Simulation summary

| formula | space group | system | functional | result | observed |
|---|---|---|---|---|---|
| NbSnPtTe6 | No. 146 | - | HSE06 | density of states within about 0.2 eV of the Fermi level 0.372 states/eV per atom | - |
| PtMoS4 | C2/m | - | SCAN | density of states within about 0.2 eV of the Fermi level 0.506 states/eV per atom | - |
| ScSi2 | P6/mmm | - | WC | density of states within about 0.2 eV of the Fermi level 0.606 states/eV per atom; mean Fermi velocity 6.081 10⁵ m/s | - |
| Y2RePt3Si4 | No. 115 | biaxially strained by +3% in the (001) plane | r2SCAN+SOC | density of states within about 0.2 eV of the Fermi level 0.358 states/eV per atom; energy relative to the unstrained cell 23.86 meV/atom; mean in-plane stress, positive in tension 7.346 GPa | - |
| CuAl2-type iron distannide | - | sheared by +3% between the [100] and [001] axes | r²SCAN | density of states within about 0.2 eV of the Fermi level 0.431 states/eV per atom; spin polarisation near the Fermi level -4.87 %; largest spin moment on one atom 2.134 μB | unstrained FeSn2 (C16 (CuAl2 type), I4/mcm): ordered moment = 1.64 μB (for Fe, 5 K) |
| PtPdSn4 | No. 123 | - | SCAN | density of states within about 0.2 eV of the Fermi level 0.312 states/eV per atom | - |
| Eu2PtCuAl4 | No. 38 | - | PBEsol+U+SOC | density of states within about 0.2 eV of the Fermi level 0.498 states/eV per atom; largest spin moment on one atom 6.706 μB; largest orbital moment on one atom, in size 0.051 μB | - |
| CaCu4As2 | No. 166 | - | OFR2 | density of states within about 0.2 eV of the Fermi level 0.205 states/eV per atom | - |